Q: What does DFT (PBEsol) give for Hg6S3SeTe2 [P3m1]?
A: The formation energy from the elements is -0.2 eV/atom.

Q: What does AM05 give for Bi1 Ca1 I1 O2 [I4mm]?
A: The calculated lowest direct bandgap is 2.281 eV.

Task: estimate the vdW-DF-C09 result for the sodium thallium bismuth iodide Na2TlBiI6 [R3] (remark: doubtful).
Answer: average electron effective mass 0.73 mₑ

Task: estimate the MACE-MPA-0 (machine-learned potential) result for the lanthanum silver oxide La3AgO6 [P2/m] (remark: without LO-TO splitting).
Answer: highest Γ-point phonon frequency 568 1/cm

Q: What does PET-OMat-S (machine-learned potential) give for the magnesium yttrium nickel silicide MgYNi2Si2 [P-3m1] (remark: without LO-TO splitting)?
A: The highest Γ-point phonon frequency is 353 1/cm.

Task: estimate the DFT (r2SCAN) result for the Ta-Ti-W compound TaTiW6 [P4/mmm].
Answer: volume 16 Å³ per atom

Task: estimate the hybrid DFT (HSE06) result for the calcium aluminum silicide CaAlSi [Imma].
Answer: calculated Eg 0.0 eV
As measured, CaAlSi (phase not stated) has a band gap of 0 eV (a metal, no gap).

Q: What does DFT (PBEsol) give for ordered Y3Sn0.5Ge0.5C [Fm-3m]?
A: The DOS within ~0.2 eV of EF is 0.407 states/eV per atom.